## face-centered cubic Ru (110) surface, 13.2 Å thick film
DFT (PBE) results
remark: doubtful: it includes the strain energy of another functional's geometry
surface formation energy: 2.91 J m-2

## L21 MnNi2Sn (110) surface, 6.3 Å thick film
r2SCAN meta-GGA results
work function φ: 4.56 eV

## B1 ZnO (001) surface, 10.8 Å thick film
DFT-LDA results
remark: doubtful: it includes the strain energy of another functional's geometry
surface formation energy: 1.05 J m-2

## gamma-TiCu (P4/nmm), (100) surface, 4.7 Å film
r2SCAN meta-GGA results
remark: doubtful: it includes the strain energy of another functional's geometry
surface formation energy: 2.25 J m-2

## TlPF6 (#166), point defect Pb_Tl, sublattice concentration 1/4
revPBE results
net spin magnetic moment per cell: 0.999 μB
maximum site-projected spin moment: 0.281 μB

## ordered Zr0.5Ti0.5N (#12), neutral point defect Va_Ti (site 2 of 2), 24-atom supercell, elemental reference states
MACE-MPA-0 (machine-learned potential) results
energy of formation: 2.98 eV

## AuAg, (11-20) film, around 9 Å thick, {110} surface in the parent cubic setting, substitutional Zn on the outermost Ag sites
DFT (PBEsol) results
computed band gap: 0.00 eV

## CuZn, (110) film, ≈8 Å thick, Cu → Ag substitution at the outermost Cu sites
DFT (PBEsol) results
work function φ: 4.55 eV

## GeSb2S2Te2 (R3m)
rev-vdW-DF2 results
heat of formation: -0.23 eV atom⁻¹

## Si2GeC (#115)
DFT-LDA results
remark: doubtful: the cell and its end members may not have kept one structure
energy relative to the composition-weighted average of SiGe and SiC in their F-43m forms: 417.5 meV/atom

## L12 TiRh3, neutral point defect Va_Ti, 32 atoms per supercell
r2SCAN meta-GGA results
DOS within ~0.4 eV of E_F: 0.914 states/eV per atom

## SnSi3O8 (Cmmm)
r2SCAN meta-GGA results
computed max. energy gap near E_F: 4.311 eV
computed energy gap between occupied and unoccupied states: 4.311 eV